Calculated properties

Calculations on O at a substitutional site in silicon (charge +1, C2v symmetry, local vibrational mode: the highest of 2, an asymmetric Si-O-Si stretch) with r²SCAN yield a harmonic wavenumber shift Δν on substituting ¹⁸O for ¹⁶O at the defect's oxygen site of -34.7 cm^-1.
Calculations on the Sc-H pair (Sc(Hf)–Hᵢ) in monoclinic hafnium oxide (space group P2₁/c) (charge 0, C1 symmetry, local vibrational mode: the 3rd highest of 3, a bend or wag of H across its bond to O) with r²SCAN (remark: may lie within the host's longitudinal optical band) yield a Δω_harm (¹⁶O → ¹⁸O at an O site 0.98 Å from the defect H) of -2.7 cm^-1.
With r²SCAN, we obtain for the C-H pair (C(Si)–Hᵢ) in 4H-silicon carbide (space group P6₃mc) (4H polytype, charge +1, Cs symmetry, local vibrational mode: the 6th highest of 6, mostly of atoms other than the defect's H and C, in a phonon gap) (remark: its lab check passed, but had no case like this) a harmonic frequency shift on substituting ¹³C for ¹²C at a neighbouring site 1.53 Å from the defect C atom of -11.7 cm^-1.
Calculations on Li on Ga's site next to interstitial Li in wurtzite GaN (space group P63mc) (charge -1, Cs symmetry, local vibrational mode: the 7th highest of 9 found about its light atoms, mostly of atoms other than the defect's Li and Li, in a phonon gap) with r²SCAN (remark: its lab check passed, but had no case like this; further local modes may be missing) yield an isotope shift of the harmonic wavenumber (⁶Li in place of ⁷Li at both of the defect's Li) of 2.1 cm-1 and a Δω_harm (¹⁴N → ¹⁵N at an N site 1.90 Å from the defect Li) of -7.8 cm^-1.